- gas-phase reaction In(iPr-amd)3 + H2O → In(OH)(iPr-amd)2 + HiPr-amd, iPr-amd: N,N'-diisopropylacetamidinato: transition-state theory on PBE0-D3(BJ) (remark: not checked against measurements; the saddle lies below the separated products; the barrier from the reactants' complex may be much higher) log10 of the rate per molecule in s⁻¹ under 100 Pa of the co-reactant (200 °C) 1.0, log10 of the rate per molecule in s⁻¹ under 100 Pa of the co-reactant (300 °C) 1.2, log10 of the rate per molecule in s⁻¹ under 100 Pa of the co-reactant (400 °C) 1.3
- the gas-phase reaction Ga(iPr-amd) + H2O → Ga(OH) + HiPr-amd, iPr-amd: N,N'-diisopropylacetamidinato: transition-state theory on ωB97M-V//PBE0-D3(BJ) (remark: not checked against measurements; the saddle lies below the separated products; the reactants first form a complex; the barrier from the reactants' complex may be much higher) log10 of the rate per molecule in s⁻¹ under 100 Pa of the co-reactant (300 °C) 2.9, log10 of the rate per molecule in s⁻¹ under 100 Pa of the co-reactant (400 °C) 2.7
- gas-phase reaction Ir(iPr-amd)3 + H2O → Ir(OH)(iPr-amd)2 + HiPr-amd, iPr-amd: N,N'-diisopropylacetamidinato: transition-state theory on r²SCAN-D4//PBE0-D3(BJ) (remark: not checked against measurements; the saddle lies below the separated products; the barrier from the reactants' complex may be much higher) log10 of the rate per molecule in s⁻¹ under 100 Pa of the co-reactant (200 °C) -5.7, log10 of the rate per molecule in s⁻¹ under 100 Pa of the co-reactant (300 °C) -4.2, log10 of the rate per molecule in s⁻¹ under 100 Pa of the co-reactant (400 °C) -3.1
- the gas-phase reaction RuBr3 + SiH4 → RuHBr2 + SiH3Br: transition-state theory on CCSD(T)//PBE0-D3(BJ) (remark: not checked against measurements; the program warned about an electronic state; oxidative addition wasn't searched) log10 of the rate per molecule in s⁻¹ under 100 Pa of the co-reactant (200 °C) 2.3, log10 of the rate per molecule in s⁻¹ under 100 Pa of the co-reactant (300 °C) 2.4, log10 of the rate per molecule in s⁻¹ under 100 Pa of the co-reactant (400 °C) 2.5